1. Rb2Sb2STeSe2 in P1: LDA (remark: doubtful: it includes the strain energy of another functional's geometry) alloy formation enthalpy from the P1 parent compounds Rb2Sb2SSe3 and Rb2Sb2STe3 6.937 meV per atom